{"formula": "CaAgSbTe3", "sg": "P21/m", "xc": "r²SCAN+rVV10", "volume [Å³ per atom]": 29.9}
{"formula": "CrLaN4Y", "sg": "P21/m", "xc": "DFT-r2SCAN", "elastic constant (C46) [GPa]": -13.8}
{"formula": "Sc6As3P2Se", "sg": "C2/m", "xc": "DFT-r2SCAN", "remark": "metallic, and in good metals electrons carry most of the heat", "bulk over shear modulus": 1.43, "longitudinal sound speed [km/s]": 6.45, "transverse sound speed [km/s]": 3.88, "mean sound speed [km/s]": 4.29, "Debye temperature [K]": 471, "minimum lattice thermal conductivity [W/(m K)]": 1.1}
{"formula": "BaGa2Si2Sr2", "sg": "Immm", "xc": "DFT-HSE06", "computed band gap [eV]": 0.00}
{"formula": "IrZn", "sg": "P-6m2", "xc": "DFT-r2SCAN", "volume [Å³ per atom]": 13.8}
{"formula": "Co2YZn5", "sg": "Immm", "xc": "DFT-r2SCAN", "remark": "metallic, and in good metals electrons carry most of the heat", "bulk over shear modulus": 2.31, "longitudinal sound speed [km/s]": 4.48, "transverse sound speed [km/s]": 2.35, "mean sound speed [km/s]": 2.62, "Debye temperature [K]": 312, "minimum lattice thermal conductivity [W/(m K)]": 0.81}
{"formula": "Hf3Lu4O12", "sg": "P-1", "xc": "DFT-HSE06", "computed least direct gap [eV]": 6.21, "computed band gap with spin-orbit coupling [eV]": 6.18, "computed least direct gap with spin-orbit coupling [eV]": 6.18}
{"formula": "Cu2Ga4NiSr", "sg": "R-3m", "xc": "DFT-r2SCAN", "absorption of a small sphere in water (400 to 700 nm) [μm²/μm³]": 19, "absorption of a small sphere in water (700 to 1350 nm) [μm²/μm³]": 4.8}
{"formula": "perovskite O3RhSc", "xc": "DFT-r2SCAN", "hole mass (along a) [m_e]": 1.8, "hole mass (along c) [m_e]": 2.3, "hole mass (along b) [m_e]": 3.4}
{"formula": "BaLaO6RuZn", "sg": "I-4", "xc": "DFT-r2SCAN", "electron effective mass [electron masses]": 4.10}
{"formula": "AgBiMg3", "sg": "P21/m", "xc": "DFT-r2SCAN", "formation energy [eV per atom]": -0.15}
{"formula": "C4H8F2O6Pb2S2", "sg": "C2/c", "xc": "r²SCAN+rVV10", "field gradient Vzz (Pb) [×10²¹ V/m²]": 7.82, "field gradient's asymmetry (Pb)": 0.57, "field gradient Vzz (S) [×10²¹ V/m²]": -2.97, "field gradient's asymmetry (S)": 0.13, "quadrupole coupling size (S) [MHz]": 4.98, "highest NQR line (S) [MHz]": 2.50}
{"formula": "IrNi2Sc4Zn", "sg": "R-3m", "xc": "DFT-r2SCAN", "computed band gap [eV]": 0.00}
{"formula": "β-molybdic oxide", "xc": "DFT-r2SCAN", "bulk modulus [GPa]": 32}
{"formula": "Ti3TaIr12", "sg": "P4/mmm", "xc": "DFT-r2SCAN", "formation energy [eV per atom]": -0.78}
{"formula": "As2SZr6", "sg": "C2/m", "xc": "DFT-r2SCAN", "formation energy [eV per atom]": -1.09}